First-principles data

We ran AK13 on ordered SrGe0.5Si0.5N2 (I-4, tetragonal) and found that its mean electron effective mass is 1.95 electron masses.
When TaMoPt2 (Cmmm) is calculated with DFT (PBEsol) (remark: without LO-TO splitting), the highest zone-center phonon frequency is 203 cm⁻¹.